When the gas-phase dissociative ionization e⁻ + MoPhCl5 → MoCl5 + Ph⁺ + 2 e⁻ is calculated with r²SCAN-D4//ωB97X-D3(BJ) (remark: not checked against measurements), the thermochemical threshold energy at 0 K is 9.05 eV.